[LDA (VWN)] intermetallic Fe2CoNi [P4/mmm, #123], -3% (110) biaxial strain: electronic DOS in a window of about ±0.2 eV centered on the Fermi energy = 1.141 states/eV per atom, avg. Fermi velocity vF = 2.414 10⁵ m/s, spin polarisation near the Fermi level = -68.86 %, maximum spin magnetic moment on a single atom = 2.553 Bohr magnetons
[HSEsol] intermetallic Ag2Cu3 [R-3m, #166]: cell volume per atom = 13.9 A^3/atom
[OFR2] ScAuSn [P-62m]: E_f = -0.64 eV atom⁻¹
[TM] VPd5Te [P4/mmm]: magnetic moment per atom = 0.00 μB per atom
[DFT (r2SCAN)] intermetallic HfZrGa2 [C2, #5], -3% (100) biaxial strain: unit-cell parameter a = 20.62 Å, b-axis lattice constant = 5.279 Å, lattice parameter c = 5.279 Å, crystal density = 9.459 g/cm3, mean NN distance = 2.598 Å, min. Hf–1NN distance = 2.738 Å
[hybrid DFT (HSE06)] Pb2CdBr6 [P-31m], -1.5% uniaxial strain along [11-20], other dimensions held: calculated VBM–CBM gap = 3.64 eV
[DFT (PBEsol)] TiVO4 (titanium vanadium oxide) [P212121, #19]: electronic DOS in a window of about ±0.4 eV centered on the Fermi energy = 0.318 states/eV per atom, spin polarisation near the Fermi level = 79.67 %, maximum spin magnetic moment on a single atom = 0.804 Bohr magnetons
[hybrid DFT (HSE06)] CsUTiTe5 (cesium uranium titanium telluride) [Pmma, #51]: calculated VBM–CBM gap = 0.00 eV
[MACE-MPA-0 (machine-learned potential)] intermetallic MgTiCdGa [Pmmm, #47], -0.5% (010) biaxial strain: E_strained − E_unstrained = 0.378 meV/atom, mean in-plane stress σ∥ (positive = tensile) = -0.684 GPa
[DFT-LDA] Ti2ZrSe2Te4 [P3m1], +1.6% biaxial strain in the (0001) plane: electronic DOS in a window of about ±0.2 eV centered on the Fermi energy = 0.815 states/eV per atom
[PET-OMAD-S (machine-learned potential)] Al3ZnAsTe4 [P1, #1]: E_f = -0.40 eV atom⁻¹
[hybrid DFT (HSE06)] V2MoSe6 [P-6m2], +1% uniaxial strain along [11-20]: calculated VBM–CBM gap = 0.31 eV